Calculated properties

Formula, Symmetry, System, Theory, "Near-Fermi-level density of states (DOS, window half-width ≈ 0.4 eV) [states/eV per atom]"
NbNi2Al, "P4/mmm, tetragonal", "Au(Ni) center, 5% Au", HSEsol, 0.480